First-principles data

gas-phase oxidative addition Pt(CH3)2(cod) + H2S → PtH(CH3)2(cod)(SH), cod: 1,5-cyclooctadiene by ωB97X-D3(BJ) (remark: the path may end in a higher isomer of the product) -> S(products) − S(reactants) at 298 K and 1 bar -156.4 J/(mol K), ZPE contribution to the enthalpy of reaction 15.7 kJ mol⁻¹
beta-Ga$_{2}$O$_{3}$ (C2/m), Au$_\text{Ga}$, neutral defects on octahedrally coordinated Ga sites at 1×10²⁰ cm⁻³, lattice constants a > c > b by PBEsol (partly with r2SCAN force constants) + T-matrix and Boltzmann transport (remark: the same calculation in r2SCAN missed its lab check) -> lattice thermal conductivity κ$_{lat}$ in the [100] direction at 300 K 10.5 W m-1 K-1, phonon thermal conductivity in the b direction at 300 K 16.6 W m-1 K-1, phonon thermal conductivity normal to the (001) plane at 300 K 13.4 W m-1 K-1